1. Ge$_{5}$Sn [P3m1], at 6 GPa: MS-B86bl density of states within about 0.2 eV of the Fermi energy 0.030 states/eV per atom
2. CuIr$_{2}$La$_{2}$ [Immm]: SCAN (remark: doubtful: it includes the strain energy of another functional's geometry) E$_{form}$ -0.66 eV per atom
3. Zr2CN [P4mm]: DFT (r2SCAN) phonon contribution to the basal-plane electrical resistivity at 300 K 18.28 micro-ohm cm, c-axis electron-phonon resistivity at 300 K 17.97 micro-ohm cm, EPC constant λ 0.548, electron mean free path at 300 K 7.108 nm
4. Ba$_{2}$LuO$_{6}$Ta [Fm$\bar{3}$m]: DFT-LDA computed direct gap E$_{g}$,dir 3.248 eV